Calculated properties

a-SiO2 with a surface OH coverage of 4.1 per nm², (cyclopentadienyl)tris(dimethylamido)hafnium adsorbed on a full inhibitor layer of bis(dimethylamino)dimethylsilane (bound by SiMe2(NMe2)2 + H* → SiC4H12N* + C2H7N; 2.1 per nm²), 1.45 nm² cell by transition-state theory on r2SCAN+rVV10 (remark: not checked against measurements; one patch of a glass that a learned potential made; the slab has a lower form; with estimated vibrations) -> Arrhenius parameter E_a of molecular desorption at 250 °C 0.68 eV, log10 of the frequency factor for molecular desorption in s⁻¹ at 250 °C 19.1, log10 of the first-order rate constant for molecular desorption in s⁻¹ at 150 °C 11.0, log10 of the first-order rate constant for molecular desorption in s⁻¹ at 250 °C 12.6